Simulation summary

| Compound | Space group | Case | Functional | Frequency at which the normalised accumulated lattice thermal conductivity for 100 nm crystallites reaches 50% [cm-1] | Frequency at which the normalised accumulated lattice thermal conductivity for 100 nm crystallites reaches 90% [cm-1] |
|---|---|---|---|---|---|
| monoclinic Sr$_2$FeTaO$_6$ | No. 14 | temp. 600 K | r2SCAN+U | 119 | 384 |
| ZrSnO3 | R-3 | at 600 K | r2SCAN+rVV10 | 54 | 152 |
| triclinic Sr$_2$CrN$_3$ | No. 2 | temp. 300 K | r²SCAN | 72 | 219 |
| X2-Sc2SiO5 | C2/c | at 300 K | r²SCAN | 82 | 314 |
| cubic CrSbS | No. 198 | temp. 300 K | r²SCAN | 70 | 111 |
| rhombohedral CaSc$_2$TiO$_6$ | No. 146 | temp. 600 K | r²SCAN | 88 | 238 |
| orthorhombic auric oxide (Au$_2$O$_3$) | No. 43 | temp. 600 K | r²SCAN | 77 | 147 |
| tetragonal Ga$_2$AlSb$_3$ | No. 119 | temp. 600 K | r2SCAN+rVV10 | 55 | 109 |
| tetragonal FeIn(AsO$_4$)$_2$ | No. 119 | temp. 300 K | r2SCAN+U | 94 | 258 |
| BaMgPF | P4/nmm | at 300 K | r²SCAN | 94 | 237 |
| MgNiSiO$_4$ olivine | - | temp. 300 K | r2SCAN+U | 116 | 263 |
| tetragonal Cr$_2$VO$_5$ | No. 141 | temp. 600 K | r2SCAN+U | 125 | 322 |